Within PBEsol, a Fe interstitial defect in carbon (space group Fd3̄m) (charge +1, 1 unpaired electron) (remark: from a small supercell, whose images affect the defect strongly) is found to have a nearest-neighbor Fe–C distance of 1.74 angstrom, a radial force constant of the shortest Fe–C pair of 26.6 eV/Å², a Fe–C distance (2nd to 3rd nearest C atoms) of 1.75 angstrom, a k_stretch(Fe–C) for the 2nd–3rd closest C atoms to Fe of 24.1 eV/Å², a 4th shortest Fe–C interatomic distance of 1.83 angstrom and a k_stretch(Fe–C) for the 4th nearest C of 18.6 eV/Å².

Within HSE06, substitutional Fe on the Si site in 4H-silicon carbide (4H polytype, hexagonal (h) Si site, neutral) (remark: from a small supercell, whose images affect the defect strongly) is found to have a distance between Fe and its 3 nearest C neighbours of 1.89 angstrom, a harmonic iron–carbon stretch constant for the 3 closest carbon atoms of 10.5 eV/Å², a 4th shortest Fe–C interatomic distance of 1.91 angstrom and a k_stretch(Fe–C) for the 4th nearest C of 10.5 eV/Å².